First-principles data

## La<sub>2</sub>ScSnO (P4/mmm)
r2SCAN results
optical dielectric constant (real part, 633 nm): 2.5
imaginary part of the dielectric function at 633 nm: 14

## Hf2TiPt9 (P4/mmm)
r2SCAN results
optical dielectric constant (real part, 633 nm): 22
imaginary part of the dielectric function at 633 nm: 39

## ScRuRh<sub>2</sub>B (P4/mmm)
r2SCAN results
optical dielectric constant (real part, 633 nm): 16
imaginary part of the dielectric function at 633 nm: 21

## NiAu2Bi4 (R-3m)
r2SCAN+rVV10 results
optical dielectric constant (real part, 633 nm): -15
imaginary part of the dielectric function at 633 nm: 25

## Ca<sub>2</sub>Pt<sub>2</sub>InSn<sub>3</sub> (Cm)
r2SCAN results
optical dielectric constant (real part, 633 nm): 1.4
imaginary part of the dielectric function at 633 nm: 19

## SrLaNi2Ge4 (Amm2, no. 38)
r2SCAN results
optical dielectric constant (real part, 633 nm): 1.9
imaginary part of the dielectric function at 633 nm: 13

## Ni<sub>2</sub>RuIr (Cm)
r2SCAN results
optical dielectric constant (real part, 633 nm): -29
imaginary part of the dielectric function at 633 nm: 40

## ScAl<sub>3</sub> (R-3m)
r2SCAN results
optical dielectric constant (real part, 633 nm): 0.02
imaginary part of the dielectric function at 633 nm: 31

## MgZr (P-3m1)
r2SCAN results
optical dielectric constant (real part, 633 nm): -11
imaginary part of the dielectric function at 633 nm: 23

## Y5Te4S (I4/mmm)
r2SCAN+rVV10 results
optical dielectric constant (real part, 633 nm): 0.00
imaginary part of the dielectric function at 633 nm: 6.8

## Sr<sub>3</sub>In<sub>4</sub>Ga<sub>2</sub> (C2/m)
r2SCAN results
optical dielectric constant (real part, 633 nm): 1.7
imaginary part of the dielectric function at 633 nm: 28

## Ta<sub>2</sub>NbIr (Fm-3m)
r2SCAN results
optical dielectric constant (real part, 633 nm): -8.7
imaginary part of the dielectric function at 633 nm: 46

## Hf<sub>5</sub>PtZn<sub>4</sub> (P4/mmm)
r2SCAN results
optical dielectric constant (real part, 633 nm): 1.1
imaginary part of the dielectric function at 633 nm: 25

## Ca<sub>2</sub>YCu<sub>4</sub>Ge<sub>4</sub> (Immm)
r2SCAN results
optical dielectric constant (real part, 633 nm): 2.2
imaginary part of the dielectric function at 633 nm: 13

## NiCu<sub>3</sub> (P-6m2)
r2SCAN results
optical dielectric constant (real part, 633 nm): -12
imaginary part of the dielectric function at 633 nm: 17

## Ba3Ag2 (I4/mmm)
r2SCAN+rVV10 results
optical dielectric constant (real part, 633 nm): -0.99
imaginary part of the dielectric function at 633 nm: 6.4